Relaxed structures from a DFT study of an adlayer of CH3CH(CH2)CH3 on Al-terminated Ni2Al3(10-11)

They can include metastable forms and reference structures, such as a clean host or a free molecule. Learned potentials proposed many of the starting structures, and made any amorphous part.

A slab (Al60C32H72Ni30), relaxed in rev-vdW-DF2 with the first 50 atoms held:
194
Lattice="11.7163 0 0 -5.5533 10.3166 0 0 0 27.5" pbc="T T F"
Al 5.361 1.13 6
Al 1.908 3.193 6
Al -1.546 5.256 6
Al 6.716 7.32 6
Al 3.262 9.383 6
Al 2.685 0.572 6.107
Al 8.154 1.882 6.054
Al -0.769 2.635 6.107
Al 4.7 3.946 6.054
Al 7.493 4.698 6.107
Al 1.246 6.009 6.054
Al 4.039 6.762 6.107
Al -2.208 8.072 6.054
Al 0.585 8.825 6.107
Al 6.055 10.136 6.054
Ni 9.837 0.777 7.418
Ni 6.383 2.841 7.418
Ni 2.929 4.904 7.418
Ni -0.524 6.967 7.418
Ni -3.978 9.031 7.418
Ni 7.162 0.221 7.528
Ni 3.708 2.284 7.528
Ni 0.254 4.348 7.528
Ni -3.2 6.411 7.528
Ni 5.063 8.474 7.528
Al 2.598 0.427 8.839
Al -0.856 2.49 8.839
Al 7.407 4.553 8.839
Al 3.953 6.617 8.839
Al 0.499 8.68 8.839
Al 5.391 1.179 8.892
Al 8.184 1.932 8.946
Al 1.937 3.243 8.892
Al 4.73 3.995 8.946
Al -1.517 5.306 8.892
Al 1.276 6.059 8.946
Al 6.746 7.369 8.892
Al -2.178 8.122 8.946
Al 3.292 9.433 8.892
Al 6.085 10.185 8.946
Ni 7.074 0.074 10.257
Ni 3.62 2.138 10.257
Ni 0.166 4.201 10.257
Ni -3.287 6.264 10.257
Ni 4.975 8.328 10.257
Ni 0.945 1.582 10.366
Ni 9.207 3.645 10.366
Ni 5.753 5.708 10.366
Ni 2.299 7.771 10.366
Ni -1.155 9.835 10.366
Al 8.114 1.829 11.588
Al 0.463 8.646 11.627
Al 6.024 10.099 11.602
Al 2.021 3.304 11.708
Al 4.669 3.85 11.691
Al -1.494 5.399 11.673
Al 1.163 5.894 11.715
Al 3.961 6.597 11.665
Al 6.763 7.467 11.683
Al -2.262 7.983 11.721
Al 3.336 9.488 11.714
Al 2.631 0.507 11.803
Al 5.433 1.192 11.822
Al -0.801 2.572 11.805
Al 7.455 4.609 11.804
Ni 2.226 7.609 13.075
Ni 9.925 0.828 13.25
Ni 0.83 1.444 13.24
Ni 9.12 3.427 13.207
Ni 5.677 5.502 13.229
Ni 6.357 2.943 13.274
Ni 2.905 5.078 13.277
Ni -0.449 7.078 13.251
Ni -3.817 9.067 13.263
Ni -1.307 9.676 13.264
Al 7.939 1.533 14.223
Al 1.404 3.533 14.236
Al -1.261 5.106 14.235
Al 0.693 8.99 14.244
Al 4.159 6.89 14.344
Al 6.993 7.161 14.266
Al 5.988 9.817 14.264
Al 3.315 9.318 14.354
Al 5.336 1.148 14.602
Al 4.404 3.777 14.566
Al 7.54 4.522 14.747
Al 2.59 0.463 14.769
Al 1.222 6.214 14.905
Al -2.142 7.803 14.922
Al -1.018 2.444 14.96
H 7.943 0.288 16.102
C 3.944 8.18 16.146
H -5.291 10.011 16.235
H 4.318 5.178 16.408
H 3.69 7.116 16.389
H 2.974 8.626 16.438
C 4.481 4.089 16.536
C 5.543 0.945 16.602
H 1.35 1.426 16.558
H 2.957 2.024 16.552
H 1.881 3.601 16.648
H 5.557 3.945 16.65
H 10.4 0.443 16.682
C 2.391 1.099 16.701
H 8.61 3.495 16.738
C 8.147 4.486 16.702
H -2.715 5.192 16.689
H -3.357 8.755 16.745
H 8.854 1.654 16.81
H 5.831 5.934 16.813
H -0.157 7.212 16.767
H -0.106 10.189 16.813
H -0.709 3.93 16.869
C 0.715 6.55 16.901
C -2.394 8.246 16.942
C 8.055 0.925 16.994
H 4.63 1.398 16.981
H 6.782 2.594 16.982
C -0.798 2.841 17.046
H 5.875 7.944 16.984
C 5.581 10.004 16.963
H 0.246 2.53 17.147
H -1.695 9.083 17.065
H 0.274 5.572 17.153
C 5.025 8.608 17.153
H 1.468 9.091 17.211
C 6.725 1.564 17.341
H 2.301 5.174 17.282
H 7.261 6.821 17.254
C 2.293 4.117 17.528
C 6.55 6.078 17.619
H 8.409 0.258 17.779
C 3.718 3.729 17.8
H 2.634 6.989 17.792
H 11.628 0.036 17.877
C 7.254 4.779 17.918
H 3.81 2.658 17.993
H 6.482 4.01 17.959
H -2.851 6.467 18.041
C 1.584 7.112 18.075
C 2.439 0.605 18.185
C 1.3 8.593 18.171
H -3.634 9.967 18.159
H 9.203 3.106 18.312
C -2.585 7.488 18.304
H 1.608 3.951 18.36
H 0.25 8.753 18.416
C -1.48 2.791 18.473
H 6.027 6.474 18.491
H -1.083 10.053 18.495
C 4.572 8.432 18.611
H 0.74 1.883 18.721
H 7.143 8.401 18.667
H -0.586 6.809 18.762
H 4.275 7.401 18.826
H 3.715 9.069 18.845
H 9.748 0.653 18.872
C 6.613 1.609 18.875
H -0.818 4.84 18.867
H 1.892 9.091 18.949
C 3.735 0.383 18.963
H 4.11 5.515 19.001
C 4.16 4.424 19.099
H 4.217 1.335 19.19
C 1.645 1.481 19.16
H 5.845 2.306 19.226
C -1.408 7.321 19.245
C -3.704 8.039 19.217
H 6.389 0.62 19.293
H 7.567 1.93 19.305
H 5.373 8.705 19.311
C 10.124 1.541 19.369
C -0.85 3.868 19.367
H 5.175 4.16 19.413
C 7.811 4.748 19.358
H 2.245 2.321 19.536
H 8.719 5.329 19.515
C 1.538 6.534 19.519
H 1.33 5.463 19.567
H 0.173 3.596 19.66
H 8.015 3.729 19.701
H -1.06 8.27 19.67
H -0.658 1.273 19.869
H 3.48 4.141 19.919
H 7.669 7.25 19.9
H -3.336 8.853 19.852
H -2.074 10.266 19.942
H 1.368 0.877 20.041
H 7.039 5.15 20.036
H 2.52 6.697 19.988
H -1.718 6.703 20.104
H 9.414 1.781 20.178
H 0.809 7.045 20.157
H -1.422 3.981 20.301

A slab (Al60C32H72Ni30), relaxed in rev-vdW-DF2 with the first 50 atoms held:
194
Lattice="11.7163 0 0 -5.5533 10.3166 0 0 0 27.5" pbc="T T F"
Al 5.361 1.13 6
Al 1.908 3.193 6
Al -1.546 5.256 6
Al 6.716 7.32 6
Al 3.262 9.383 6
Al 2.685 0.572 6.107
Al 8.154 1.882 6.054
Al -0.769 2.635 6.107
Al 4.7 3.946 6.054
Al 7.493 4.698 6.107
Al 1.246 6.009 6.054
Al 4.039 6.762 6.107
Al -2.208 8.072 6.054
Al 0.585 8.825 6.107
Al 6.055 10.136 6.054
Ni 9.837 0.777 7.418
Ni 6.383 2.841 7.418
Ni 2.929 4.904 7.418
Ni -0.524 6.967 7.418
Ni -3.978 9.031 7.418
Ni 7.162 0.221 7.528
Ni 3.708 2.284 7.528
Ni 0.254 4.348 7.528
Ni -3.2 6.411 7.528
Ni 5.063 8.474 7.528
Al 2.598 0.427 8.839
Al -0.856 2.49 8.839
Al 7.407 4.553 8.839
Al 3.953 6.617 8.839
Al 0.499 8.68 8.839
Al 5.391 1.179 8.892
Al 8.184 1.932 8.946
Al 1.937 3.243 8.892
Al 4.73 3.995 8.946
Al -1.517 5.306 8.892
Al 1.276 6.059 8.946
Al 6.746 7.369 8.892
Al -2.178 8.122 8.946
Al 3.292 9.433 8.892
Al 6.085 10.185 8.946
Ni 7.074 0.074 10.257
Ni 3.62 2.138 10.257
Ni 0.166 4.201 10.257
Ni -3.287 6.264 10.257
Ni 4.975 8.328 10.257
Ni 0.945 1.582 10.366
Ni 9.207 3.645 10.366
Ni 5.753 5.708 10.366
Ni 2.299 7.771 10.366
Ni -1.155 9.835 10.366
Al 2.563 0.372 11.624
Al 8.083 1.855 11.609
Al 2.034 3.32 11.647
Al 0.47 8.622 11.618
Al 3.332 9.541 11.648
Al 4.678 3.845 11.718
Al -1.444 5.38 11.675
Al 1.2 5.911 11.728
Al 4.003 6.643 11.731
Al 6.747 7.463 11.72
Al 5.999 10.05 11.72
Al 5.423 1.189 11.84
Al -0.849 2.586 11.774
Al 7.449 4.627 11.803
Al -2.28 7.948 11.751
Ni 0.824 1.495 13.095
Ni 9.041 3.478 13.216
Ni 2.958 5.067 13.237
Ni 5.71 5.505 13.218
Ni 2.267 7.582 13.177
Ni -1.257 9.67 13.159
Ni 9.98 0.891 13.261
Ni 6.376 2.937 13.323
Ni -0.46 7.098 13.289
Ni -3.849 9.126 13.309
Al 2.783 0.865 14.216
Al 1.616 3.41 14.187
Al -1.852 5.44 14.228
Al 7.244 7.055 14.235
Al 0.736 9.039 14.212
Al 3.38 9.383 14.231
Al 7.973 1.539 14.263
Al 4.203 6.776 14.536
Al 5.33 1.138 14.641
Al 4.42 3.761 14.617
Al 6.174 10.172 14.676
Al -1.007 2.718 14.797
Al 1.056 5.936 14.817
Al 7.335 4.418 15.005
Al -2.065 8.045 14.993
H 5.867 8.117 16.059
H 2.316 1.061 16.245
H 1.846 2.713 16.18
H 8.206 0.908 16.267
C 5.067 7.387 16.309
H 2.549 8.651 16.327
H -1.425 4.503 16.415
H 1.267 7.546 16.442
H 0.832 9.627 16.423
H -2.576 9.715 16.35
H 3.954 9.757 16.352
C 5.755 0.226 16.477
H 2.603 6.438 16.548
C 4.33 4.075 16.601
H 5.59 6.474 16.615
C 0.055 0.294 16.653
H 0.089 1.395 16.67
H 7.883 2.623 16.71
C -0.951 3.536 16.717
C 1.516 6.506 16.723
H 0.094 3.844 16.805
H 3.882 5.057 16.804
C 2.493 0.203 16.912
H 5.382 4.156 16.867
H -0.744 10.178 16.884
H 3.933 2.048 16.957
H 7.222 5.892 16.951
H -1.502 6.565 16.964
C -1.562 7.667 17.029
H -0.517 8.002 17.014
C 3.356 9.054 16.951
H 10.816 0.046 17.11
C 7.819 1.583 17.051
H 1.859 4.211 17.101
C 7.501 4.843 17.102
C 2.133 3.155 17.156
H 8.589 4.916 17.22
H 5.796 2.102 17.393
C 3.614 2.997 17.409
H -4.417 8.982 17.45
C 6.404 1.195 17.464
C 4.228 7.933 17.466
C -4.372 10.073 17.519
H 3.208 0.554 17.659
H 3.568 7.111 17.74
H 2.891 9.64 17.744
H 8.532 1.463 17.869
H 1.493 2.654 17.893
H 7.557 7.277 17.9
H 9.118 3.33 18.02
C -1.522 3.3 18.143
H 6.242 3.472 18.224
H 5.135 5.788 18.29
C 1.238 6.471 18.259
H -2.447 9.136 18.29
H 10.409 1.112 18.433
H 0.175 6.263 18.374
C -2.192 8.086 18.383
H 0.98 8.632 18.378
C 6.812 4.367 18.462
H -1.474 5.417 18.677
C -3.447 7.323 18.725
H 5.993 8.284 18.749
C 4.91 8.352 18.79
C 6.38 0.766 18.939
C 3.862 2.83 18.926
C 1.475 7.828 18.925
C 1.197 0.137 19.016
C 10.521 2.059 18.959
H 1.757 4.457 19.027
C 5.816 5.382 19.035
H 3.106 5.598 18.968
H -3.2 6.295 18.998
H 2.534 8.062 19.028
H 1.423 1.2 19.147
C -1.137 4.452 19.065
C 2.026 5.504 19.142
H 4.645 9.383 19.06
H 5.394 0.381 19.231
H 4.917 2.746 19.184
H -0.054 4.471 19.187
H 1.578 10.315 19.159
H 3.381 1.899 19.269
H -0.174 2.118 19.344
H 3.445 3.64 19.526
H 6.342 6.209 19.518
H -3.56 9.909 19.542
H -5.292 10.245 19.538
H 6.608 1.62 19.59
H 8.259 3.085 19.597
H 4.578 7.714 19.621
H -3.945 7.777 19.595
C 7.613 3.955 19.715
C -1.377 8.071 19.692
H -0.581 8.813 19.703
H 9.867 2.03 19.848
H 5.207 4.903 19.813
H -0.958 7.087 19.941
H 1.081 7.809 19.947
H -1.561 4.317 20.07
H 8.198 4.781 20.137
H 1.847 5.76 20.2
H 6.871 3.686 20.486
H -2.066 8.337 20.511

A slab (Al60C36H81Ni30), relaxed in rev-vdW-DF2 with the first 50 atoms held:
207
Lattice="11.7163 0 0 -5.5533 10.3166 0 0 0 27.5" pbc="T T F"
Al 5.361 1.13 6
Al 1.908 3.193 6
Al -1.546 5.256 6
Al 6.716 7.32 6
Al 3.262 9.383 6
Al 2.685 0.572 6.107
Al 8.154 1.882 6.054
Al -0.769 2.635 6.107
Al 4.7 3.946 6.054
Al 7.493 4.698 6.107
Al 1.246 6.009 6.054
Al 4.039 6.762 6.107
Al -2.208 8.072 6.054
Al 0.585 8.825 6.107
Al 6.055 10.136 6.054
Ni 9.837 0.777 7.418
Ni 6.383 2.841 7.418
Ni 2.929 4.904 7.418
Ni -0.524 6.967 7.418
Ni -3.978 9.031 7.418
Ni 7.162 0.221 7.528
Ni 3.708 2.284 7.528
Ni 0.254 4.348 7.528
Ni -3.2 6.411 7.528
Ni 5.063 8.474 7.528
Al 2.598 0.427 8.839
Al -0.856 2.49 8.839
Al 7.407 4.553 8.839
Al 3.953 6.617 8.839
Al 0.499 8.68 8.839
Al 5.391 1.179 8.892
Al 8.184 1.932 8.946
Al 1.937 3.243 8.892
Al 4.73 3.995 8.946
Al -1.517 5.306 8.892
Al 1.276 6.059 8.946
Al 6.746 7.369 8.892
Al -2.178 8.122 8.946
Al 3.292 9.433 8.892
Al 6.085 10.185 8.946
Ni 7.074 0.074 10.257
Ni 3.62 2.138 10.257
Ni 0.166 4.201 10.257
Ni -3.287 6.264 10.257
Ni 4.975 8.328 10.257
Ni 0.945 1.582 10.366
Ni 9.207 3.645 10.366
Ni 5.753 5.708 10.366
Ni 2.299 7.771 10.366
Ni -1.155 9.835 10.366
Al 5.438 1.293 11.646
Al 2.01 3.355 11.627
Al -1.446 5.399 11.604
Al 1.231 5.929 11.636
Al -2.287 8.028 11.575
Al 6.042 10.077 11.59
Al 8.082 1.806 11.731
Al 4.675 3.889 11.745
Al 0.541 8.755 11.741
Al 3.372 9.516 11.653
Al 2.642 0.525 11.789
Al -0.804 2.593 11.848
Al 7.45 4.629 11.835
Al 4.008 6.667 11.798
Al 6.758 7.388 11.834
Ni -0.467 7.028 13.099
Ni 2.188 7.602 13.136
Ni -1.258 9.653 13.133
Ni 2.996 4.975 13.235
Ni -3.946 9.113 13.16
Ni 9.83 0.908 13.27
Ni 0.807 1.339 13.259
Ni 6.427 2.975 13.301
Ni 9.071 3.407 13.256
Ni 5.641 5.554 13.373
Al -1.722 5.297 14.15
Al 5.424 1.084 14.212
Al 1.969 3.102 14.224
Al 3.024 9.522 14.223
Al 5.754 9.696 14.23
Al -2.337 7.823 14.25
Al 1.107 5.803 14.417
Al 0.521 8.669 14.617
Al 2.591 0.374 14.717
Al 4.589 3.753 14.748
Al 6.78 7.309 14.673
Al 3.84 6.73 14.806
Al 7.998 1.851 14.854
Al 7.467 4.638 14.861
Al -0.761 2.236 14.958
H -0.883 4.439 15.64
H 3.224 9.231 16.248
H 1.971 3.72 16.289
H -1.125 6.909 16.256
H -3.303 8.436 16.324
H -1.698 9.519 16.292
C 0.8 5.955 16.364
H 4.153 0.87 16.535
C -3.939 7.554 16.519
H 5.607 9.03 16.49
C 3.344 0.124 16.61
H 2.075 1.969 16.577
C -1.285 4.846 16.606
H -2.38 4.865 16.615
H 3.587 4.903 16.601
H 1.501 6.735 16.635
C 0.512 8.914 16.616
H 0.222 9.966 16.596
C 4.243 4.031 16.726
H 5.047 6.541 16.716
H -3.268 6.704 16.661
H 7.811 0.284 16.803
H 10.653 0.772 16.845
H 8.89 3.137 16.831
H 1.179 5.047 16.824
H 6.443 5.543 16.833
H 0.541 1.342 16.891
H 5.746 2.096 16.858
C 8.383 2.17 16.854
C -0.605 6.147 16.873
C 4.034 6.956 16.869
H 4.226 8.023 16.911
H -0.389 8.393 16.926
H 9.179 1.454 16.955
C -0.48 1.692 17.004
H 6.687 3.844 16.971
C 7.229 4.786 16.961
C 2.135 2.946 17.06
C 2.722 9.683 17.128
H -4.731 9.907 17.121
H 5.143 4.406 17.196
H -0.917 4.049 17.253
C 6.235 9.165 17.387
H 3.945 2.111 17.591
H 2.064 7.761 17.559
C 1.657 8.762 17.624
H 1.303 3.029 17.739
C 3.51 3.097 17.664
H 5.985 0.621 17.811
C 6.085 1.698 17.826
H 6.157 7.105 17.83
C 6.915 7.882 17.756
H 3.53 9.908 17.827
H -3.111 9.205 17.982
C 7.481 2.139 18.117
C -2.586 10.145 18.088
H 5.609 9.559 18.178
C -0.797 6.567 18.323
H 9.9 2.519 18.437
H 7.381 3.174 18.381
H 2.07 5.072 18.366
C 7.729 5.135 18.435
H 7.966 6.183 18.351
C 3.714 6.517 18.369
H 1.165 1.004 18.451
C -0.813 2.105 18.515
H 4.36 5.65 18.464
H -1.858 6.739 18.517
H -0.284 7.495 18.526
H -0.669 9.258 18.538
H 5.437 2.061 18.621
H -1.906 4.387 18.684
H 0.263 4.07 18.798
C 2.099 0.738 18.916
C 2.381 5.972 18.891
H 1.555 6.669 18.874
H -0.43 5.825 19.039
C -1.436 9.83 19.03
H 4.078 8.574 19.087
C 1.399 8.975 19.144
H 2.625 1.635 19.202
C 3.611 3.412 19.193
C 8.915 4.595 19.243
H 5.734 5.63 19.225
C -4.209 7.977 19.207
H 10.039 0.191 19.263
C -0.01 3.151 19.324
H -3.123 7.867 19.275
H 8.211 0.501 19.436
H 4.176 4.313 19.412
C 4.224 7.543 19.407
H 0.934 9.921 19.393
H 4.564 0.42 19.454
C 7.887 1.531 19.468
H 6.238 3.965 19.54
C 6.588 5.001 19.457
C 10.76 0.955 19.55
H 5.287 7.436 19.619
H 0.788 8.194 19.608
H 4.137 2.607 19.728
H 2.64 3.523 19.682
H -4.469 8.935 19.666
H 2.353 8.939 19.674
H -0.018 0.461 19.794
H 0.902 2.723 19.752
H 8.653 3.718 19.831
H 1.886 0.232 19.869
H 2.531 5.696 19.946
H 7.086 7.213 19.865
H -1.806 9.239 19.884
H 8.666 2.088 19.984
H -2.546 5.373 19.981
H 7.002 1.569 20.128
H -0.634 3.455 20.179
H 3.702 7.417 20.367
H 10.39 1.386 20.492
H 6.945 5.285 20.461

A slab (Al60C36H81Ni30), relaxed in rev-vdW-DF2 with the first 50 atoms held:
207
Lattice="11.7163 0 0 -5.5533 10.3166 0 0 0 27.5" pbc="T T F"
Al 5.361 1.13 6
Al 1.908 3.193 6
Al -1.546 5.256 6
Al 6.716 7.32 6
Al 3.262 9.383 6
Al 2.685 0.572 6.107
Al 8.154 1.882 6.054
Al -0.769 2.635 6.107
Al 4.7 3.946 6.054
Al 7.493 4.698 6.107
Al 1.246 6.009 6.054
Al 4.039 6.762 6.107
Al -2.208 8.072 6.054
Al 0.585 8.825 6.107
Al 6.055 10.136 6.054
Ni 9.837 0.777 7.418
Ni 6.383 2.841 7.418
Ni 2.929 4.904 7.418
Ni -0.524 6.967 7.418
Ni -3.978 9.031 7.418
Ni 7.162 0.221 7.528
Ni 3.708 2.284 7.528
Ni 0.254 4.348 7.528
Ni -3.2 6.411 7.528
Ni 5.063 8.474 7.528
Al 2.598 0.427 8.839
Al -0.856 2.49 8.839
Al 7.407 4.553 8.839
Al 3.953 6.617 8.839
Al 0.499 8.68 8.839
Al 5.391 1.179 8.892
Al 8.184 1.932 8.946
Al 1.937 3.243 8.892
Al 4.73 3.995 8.946
Al -1.517 5.306 8.892
Al 1.276 6.059 8.946
Al 6.746 7.369 8.892
Al -2.178 8.122 8.946
Al 3.292 9.433 8.892
Al 6.085 10.185 8.946
Ni 7.074 0.074 10.257
Ni 3.62 2.138 10.257
Ni 0.166 4.201 10.257
Ni -3.287 6.264 10.257
Ni 4.975 8.328 10.257
Ni 0.945 1.582 10.366
Ni 9.207 3.645 10.366
Ni 5.753 5.708 10.366
Ni 2.299 7.771 10.366
Ni -1.155 9.835 10.366
Al 5.538 1.296 11.548
Al 8.194 1.816 11.594
Al 7.361 4.49 11.598
Al -2.265 8.033 11.581
Al 0.48 8.627 11.591
Al -1.545 5.424 11.678
Al 1.254 5.857 11.723
Al 6.839 7.425 11.676
Al 3.285 9.524 11.71
Al 2.587 0.516 11.814
Al -0.798 2.522 11.829
Al 4.548 3.89 11.762
Al 3.999 6.659 11.837
Al 5.99 10.075 11.767
Al 1.927 3.238 11.998
Ni -0.44 7.034 13.13
Ni -1.283 9.657 13.114
Ni 6.437 2.959 13.155
Ni 9.114 3.434 13.197
Ni 5.693 5.535 13.213
Ni 2.218 7.601 13.172
Ni -3.985 9.155 13.3
Ni 9.921 0.844 13.402
Ni 0.832 1.447 13.422
Ni 2.925 4.976 13.492
Al 4.91 1.432 13.968
Al -0.706 4.639 13.968
Al 7.831 5.143 14.115
Al 6.117 7.681 14.107
Al 0.726 9.06 14.149
Al 7.8 1.355 14.176
Al -2.425 7.695 14.198
Al 3.802 9.039 14.176
Al 2.697 0.372 14.764
Al 4.776 3.899 14.818
Al 1.084 6.247 14.867
Al 1.508 3.292 14.985
Al 3.823 6.51 15.092
Al 6.163 10.294 15.172
Al 10.212 2.436 15.296
C 6.748 0.072 15.716
C -2.844 6.298 15.723
H -1.768 6.564 15.804
H 6.067 0.932 15.851
H 7.282 4.145 15.915
H -2.72 5.221 15.915
H 6.163 7.656 16.007
H 0.496 9.576 16.048
H 6.341 5.876 16.116
H 4.015 9.516 16.103
H -0.676 4.69 16.453
H 3.114 1.972 16.567
H 5.434 2.276 16.598
C 6.602 6.822 16.589
H -3.421 8.066 16.647
H -1.373 8.822 16.588
C 2.991 0.897 16.705
H 8.35 1.081 16.718
H 7.641 2.651 16.683
H 0.707 7.99 16.724
H 2.776 8.367 16.727
C 7.778 0.148 16.842
C 5.123 3.311 16.788
H 2.779 3.983 16.777
C 0.779 6.893 16.788
C -3.647 7.004 16.809
C 7.466 3.707 16.912
C 3.217 9.356 16.85
C 1.742 3.73 17.034
H 1.267 4.712 17.041
H 1.972 0.785 17.089
H -4.392 9.206 17.128
H 5.01 0.703 17.194
H 4.596 5.43 17.169
C 3.852 6.222 17.218
H 5.617 8.891 17.224
H 4.184 3.205 17.325
H 8.376 4.118 17.339
H 2.93 5.655 17.311
H 1.73 6.733 17.283
C 6.357 9.69 17.277
H 10.227 1.083 17.359
C 10.187 2.178 17.435
H -1.198 7.07 17.445
H -0.473 2.449 17.545
C -0.838 5.021 17.488
H 6.058 6.916 17.522
C -1.468 9.194 17.625
C 4.082 0.372 17.651
C 6.2 3.895 17.699
H -1.9 4.955 17.688
C -0.359 6.431 17.708
H 6.043 4.971 17.797
H 3.765 9.378 17.793
H -2.398 8.818 18.05
H -0.346 4.309 18.135
C 7.081 0.183 18.18
H -0.659 8.784 18.228
H 6.497 1.093 18.251
C -3.454 6.73 18.307
H 4.69 7.884 18.279
H 0.858 9.643 18.283
H 2.323 2.205 18.381
H 8.293 2.323 18.44
C 1.892 3.193 18.499
H 7.8 5.779 18.585
C 4.094 7.013 18.553
H 3.802 4.234 18.701
H -2.437 6.752 18.683
H 2.077 7.941 18.656
H 2.187 0.652 18.842
H -0.292 0.84 18.817
C 9.325 2.432 18.767
H -4.015 7.508 18.844
C -5.367 10.184 18.773
H 7.776 0.144 19.016
C 4.229 0.804 19.152
C 6.242 3.426 19.168
H 8.953 4.608 19.182
C -0.125 6.623 19.218
H -0.099 2.529 19.262
H 6.715 2.456 19.328
C 2.895 4.043 19.26
C 2.857 7.535 19.295
C 1.544 0.013 19.409
H 5.282 0.874 19.423
H 3.787 1.769 19.401
H 5.964 6.135 19.395
H 9.511 0.345 19.456
H 2.444 5.011 19.495
H 0.144 7.647 19.507
H -3.522 9.352 19.528
C 0.793 3.062 19.557
H 5.239 3.361 19.589
C 9.349 3.71 19.64
H 0.678 5.964 19.561
H 4.64 9.039 19.642
C 4.921 6.319 19.666
H 3.815 0.056 19.836
H 6.795 4.151 19.776
H -1.021 6.343 19.794
C 5.686 9.271 19.803
C 9.474 1.351 19.857
H 0.504 4.044 19.95
H 2.413 6.745 19.907
H 6.246 8.334 19.88
H -1.375 3.944 20.03
H 4.493 5.378 20.003
H 3.134 8.321 20.014
H 3.161 3.577 20.226
H 1.453 0.438 20.419
H 1.226 2.519 20.411
H 8.601 1.412 20.528
H 10.362 1.503 20.487
H 8.715 3.512 20.516
H 4.935 6.973 20.549
H 5.747 9.754 20.791
